Computed values

| compound | system | theory | remark | reaction threshold energy from thermochemistry at 0 K [eV] |
|---|---|---|---|---|
| the gas-phase dissociative electron attachment e⁻ + SnMe3(OMe) → SnMe2(OMe)⁻ + CH3 | - | CCSD(T)//ωB97X-D3(BJ) | not checked against measurements | 0.97 |
| gas-phase dissociative ionization e⁻ + Co(CO)(NO)(PMe3) → Co(NO)(PMe3) + CO⁺ + 2 e⁻ | - | PBE0-D3(BJ)//ωB97X-D3(BJ) | not checked against measurements | 15.64 |
| gas-phase dissociative electron attachment e⁻ + GeF(hmds) → Ge(hmds) + F⁻ | hmds: bis(trimethylsilyl)amido | ωB97M-V//ωB97X-D3(BJ) | not checked against measurements | 2.24 |
| the gas-phase dissociative electron attachment e⁻ + Co(CO)(NO)(py) → Co(CO)(py)⁻ + NO | py: pyridine | r²SCAN-D4//ωB97X-D3(BJ) | not checked against measurements; a ground state's spin is unsure | 1.35 |
| gas-phase dissociative ionization e⁻ + Sc(NH2)(OEt)2 → Sc(OEt)2 + NH2⁺ + 2 e⁻ | - | CCSD(T)//ωB97X-D3(BJ) | not checked against measurements | 15.42 |
| gas-phase ion-pair formation e⁻ + Sn(allyl)Me3 → Sn(allyl)Me2⁺ + CH3⁻ + e⁻ | - | CCSD(T)//ωB97X-D3(BJ) | not checked against measurements | 9.04 |
| gas-phase dissociative ionization e⁻ + PtCpMe3 → PtCpMe2⁺ + CH3 + 2 e⁻ | - | r²SCAN-D4//ωB97X-D3(BJ) | not checked against measurements | 8.95 |
| the gas-phase dissociative electron attachment e⁻ + Ge(GeH3)Cl3 → GeCl3 + GeH3⁻ | - | CCSD(T)//ωB97X-D3(BJ) | not checked against measurements | 1.34 |
| gas-phase dissociative electron attachment e⁻ + NbEtCl4 → NbEtCl3⁻ + Cl | - | CCSD(T)//ωB97X-D3(BJ) | not checked against measurements; some of this molecule's thresholds have a large triples correction | 1.18 |
| gas-phase dissociative electron attachment e⁻ + BCl2(iPr-amd) → BCl(iPr-amd)⁻ + Cl | iPr-amd: N,N'-diisopropylacetamidinato | B2GP-PLYP-D3(BJ)//ωB97X-D3(BJ) | not checked against measurements | 3.91 |
| gas-phase dissociative ionization e⁻ + Hf(GeH3)(NMe2)3 → Hf(GeH3)(NMe2)2 + NMe2⁺ (rearranged) + 2 e⁻ | - | ωB97M-V//ωB97X-D3(BJ) | not checked against measurements | 10.18 |
| the gas-phase dissociative ionization e⁻ + TeCl(NHtBu) → TeCl + NHtBu⁺ (rearranged) + 2 e⁻ | - | ωB97M-V//ωB97X-D3(BJ) | not checked against measurements | 7.13 |